Computed values

| formula | symmetry | functional | remark | enthalpy of mixing ΔH_mix from the Cm end members Sn2Si3 and C2Si3 [meV atom⁻¹] |
|---|---|---|---|---|
| monoclinic C3Si6Sn | #8 | DFT-HSE06 | doubtful: the cell and its end members may not have kept one structure | -106.4 |